{"formula": "SnNbHf", "sg": "I4/mmm, tetragonal", "xc": "r2SCAN, for its lowest face", "surface energy γ [J/m²]": 1.20, "Φ [eV]": 3.76}
{"formula": "Cu2InAlSeS3", "sg": "P1", "xc": "DFT-HSE06", "calculated minimum direct energy gap [eV]": 1.91}
{"formula": "TiZr4Pb5O15", "sg": "Cm, monoclinic", "xc": "DFT-HSE06", "calculated band gap E_g [eV]": 3.96}
{"formula": "Co8O16TeAs2", "sg": "Cmce, orthorhombic", "xc": "r2SCAN+U", "total magnetic moment per atom [μ_B/atom]": 0.00}
{"formula": "Ca2Mg", "sg": "Pnma", "case": "no spin", "xc": "r2SCAN+rVV10", "volume [Å3/atom]": 35.0}
{"formula": "Zn2TeS", "sg": "I-42d", "xc": "the study of doping limits (r2SCAN, against HSE06's band edges)", "p-type dopability limit above the valence band edge [eV]": -0.41, "n-type doping limit (E_CBM − E_F) [eV]": 0.24, "lesser of the p-type doping limit above E_V and the n-type doping limit below E_C [eV]": -0.41}
{"formula": "(210) Y3Ge2 surface", "sg": "P4/mbm, tetragonal", "xc": "DFT-r2SCAN", "specific surface energy [J/m²]": 1.23}
{"formula": "La3BiO6", "sg": "R-3", "xc": "DFT-r2SCAN", "total magnetic moment per atom [μ_B/atom]": 0.00}